Calculated properties

Hf3Ru6InGa2 in Immm
functional: PBEsol
formation energy: -0.51 eV per atom

Ba2RuN2 in I4/mmm
functional: r²SCAN
volume: 22.7 Å³ per atom

CdHgZnSe3 in Cc
functional: HSE06
remark: doubtful: it includes the strain energy of another functional's geometry
energy of mixing from Cd2ZnSe3 and Hg2ZnSe3 in the Imm2 structure: 0.432 meV/atom

TiHf2Nb3C3 in R3, on the lattice of TiTa2Nb3C3
functional: r²SCAN
mean distance to the nearest neighbour: 2.165 Å
mean distance from the Hf site to its 3 nearest neighbours: 2.233 Å